Computed values

CoSiTe4 (space group P2/m) was studied in HSE06+D3, where its total magnetic moment per atom equals 0.00 μ_B/atom.
FeMoF6 (space group P-3m1) was studied in r2SCAN+U, where its total magnetic moment per atom equals 0.08 μ_B/atom.